First-principles data

1. HfZr2NbO8 [Pmm2], -0.8% uniaxial strain along [001]: DFT-PBE E_strain 0.648 meV/atom, stress along the uniaxial loading direction (positive for tension) -2.009 GPa
2. Zr6Al2CO [#12]: DFT-PBEsol a-axis length 11.40 Å, b 3.370 Å, c-axis length 8.985 Å, density ρ 6.056 g cm⁻³, average nearest-neighbor distance 2.390 Å, interaxial angle β in the conventional cell 90.47 °
3. Al3PSb2 [Imm2], on the lattice of Ga3PSb2: PBE0 calculated E_g (direct) 2.206 eV
4. D022 TaAl3, ε_[001] = +1%, uniaxial: EAM (force field) E_strain 0.257 meV/atom, stress along the uniaxial loading direction (positive for tension) 0.507 GPa
5. lithium-intercalated graphite (LiC6), +1.5% (0001) biaxial strain: GFN1-xTB (tight binding) average volume per atom 8.7 A^3/atom
6. Ir4GeSi [#187]: MACE-MPA-0 (machine-learned potential) wavenumber of the lowest-lying optical phonon at the Brillouin zone centre (negative if imaginary) -143.9 cm-1
7. Pd2TeSeS2 [#4]: DFT (LDA) (remark: doubtful: it includes the strain energy of another functional's geometry) formation enthalpy -0.28 eV/atom
8. Sn2ZrTiO6 [P4mm], on the lattice of Pb2ZrTiO6: GW (G0W0 from PBE) calculated E_g (direct) 3.075 eV